{"compound": "amorphous InGaZnO₄ quenched at 3 K/ps", "system": "O atom (neighbours Ga at 1.84 Å (which has 4 O), Zn at 1.99 Å (4 O), Zn at 2.05 Å (4 O), Zn at 2.10 Å (4 O)), melt-quench model no. 3, without defects, 1 eV smearing, energy calibration from the experimental ZnO peak position", "method": "LAK with a full core hole on r2SCAN geometries", "remark": "not checked against measurements; a learned potential made the glass", "O K-edge XAS peak cross-section (1st of 3 peaks) [Mb]": 1.22, "peak absorption cross section at the oxygen K edge (2nd peak out of 3) [Mb]": 0.95, "oxygen K-edge X-ray absorption cross section at peak 3 of 3 [Mb]": 0.47}